Within r²SCAN+rVV10, B3 Ba4 Li1 N6 (Im-3m) is found to have a shear modulus of 31 GPa and a Young's modulus of 80 GPa.
Within r²SCAN, La4Ti26N39 (C2/m) is found to have a volume of 12 Å³ per atom.
Within r²SCAN, Hf2 O6 Sr1 Zn1 (R-3) is found to have a calculated band gap of 4.7 eV.
Gd1 O4 Rb2 Sc1 (Pbcn) was studied in r²SCAN+rVV10, where its largest atomic moment equals 6.85 μB, its magnetisation equals 0.00 T and its lead of parallel spins over the best other order equals -2 meV per magnetic atom.
Within r²SCAN+D4, Hf2ZrSe6 (P-3m1) is found to have a density of 6.42 g/cm³ and an energy above competing phases of 7 meV/atom.
Within r²SCAN+rVV10, F5 Li1 Pt1 Rb2 (P4/mmm) is found to have a bulk modulus of 44 GPa.
Within r²SCAN+rVV10, La1 O10 Re1 V2 (I4/m) is found to have a volume of 19 Å³ per atom.
β-AuSe (C2/m) (start: HSE06) was studied in G0W0 from HSE06, where its least direct gap by G0W0 from HSE06 equals 1.51 eV and its excess of the least direct gap over the band gap by G0W0 from HSE06 equals 1.09 eV.
Within r²SCAN, the (101) surface of Mn5Sc3Ti4O16 (P2/m) is found to have a surface energy of 1.2 J/m².
the Be3 Cr2 Si1(210) surface (P4332) was studied in r²SCAN, where its surface energy equals 2.4 J/m².
Ag2 Ga1 In1 Se2 Te2 (C2) was studied in an optimally tuned hybrid (PBE-based, with a spin-orbit correction), where its calculated excess of the least direct gap over the band gap, by the optimally tuned hybrid equals 0.00 eV.
Within r²SCAN+rVV10, TaNb2O4(PO4)2F (P21/c) is found to have a shear modulus of 59 GPa and a Young's modulus of 138 GPa.
Ge1 Hf2 Pt2 Sn1 (I-42d) was studied in r²SCAN+rVV10, where its volume equals 20 Å³ per atom.
K3 O5 W1 (P4/nmm) was studied in r²SCAN+U, where its formation energy equals -2.0 eV per atom.
As6 Ca6 Ni2 Zn3 (P-62m) was studied in r²SCAN+rVV10, where its magnetic moment equals 0.0 μB per atom.
Sb1 Sr1 Th1 (P4/nmm) was studied in r²SCAN+rVV10, where its volume equals 34 Å³ per atom.